Calculated properties

Q: What does PBE+D3(BJ) give for Fe substituting for Mo in 2H-MoSe2 [P63/mmc] (1 in 8)?
A: The a is 3.280 Å, the unit-cell edge length c is 12.66 Å, the average nearest-neighbor distance at the 6-coordinate dopant site is 2.454 Å and the change in average atomic volume is -0.348 %.

Q: What does SCAN give for the (110) surface of zinc-blende BP [F-43m] (6.4 Å film)?
A: The electron affinity (EA) is 5.13 eV.

Q: What does DFT-PBEsol give for NiAl2 [C2/m]?
A: The a is 12.81 Å, the cell parameter along the b axis is 2.833 Å, the unit-cell edge length c is 4.442 Å, the mass per unit volume is 4.728 g/cm^3, the average nearest-neighbor distance is 2.479 Å and the β (conventional cell) is 100.9 °.

Task: estimate the DFT-r2SCAN result for BaPb3Ti4O12 [I4mm] (remark: doubtful: it includes the strain energy of another functional's geometry).
Answer: energy of mixing ΔE_mix (reference states: PbTiO3 and BaTiO3, both in space group P4mm) 4.224 meV/atom

Q: What does DFT-PBEsol give for a neutral aluminum antisite on the cobalt site in CoAgAl2 [P4/mmm] (under -2.4% of biaxial strain in the (001) plane (on the ordered crystal's own axes), 32-atom cell)?
A: The average outward movement of the atoms coordinating the defect site is 0.127 Å and the greatest distance moved by any host atom is 0.133 Å.

Task: estimate the DFT-PBEsol result for the (010) surface plane of Ga3AlN2P2 [Cm] (3.5 Å film).
Answer: E_surf 0.68 J/m²

Q: What does DFT-HSE06 give for ZrSiTe [P4/nmm]?
A: The computed bandgap is 0.00 eV.

Q: What does DFT-PBE give for the (11-20) surface plane of RhCo [P-6m2] (8.0 Å film)?
A: The net spin moment is 1.38 μB/atom.

Q: What does WC give for the (100) surface plane of InGaS2 [Pmn21] (7.5 Å film)?
A: The E_vac − E_VBM is 5.89 eV.

Q: What does WC give for the (10-11) surface plane of Ga2Se3 [R-3c] (8.0 Å film)?
A: The E_vac − E_VBM is 5.81 eV.

Q: What does DFT-PBEsol give for a slab model of the (110) surface of TaC (about 8 Å thick, with Hf for the outermost Ta) (remark: doubtful)?
A: The average DOS within approximately ±0.2 eV of the Fermi level is 0.438 states/eV per atom.

Task: estimate the DFT-r2SCAN result for the (110) surface plane of chalcopyrite-type LiPN2 (9.7 Å film).
Answer: computed lowest direct bandgap 3.511 eV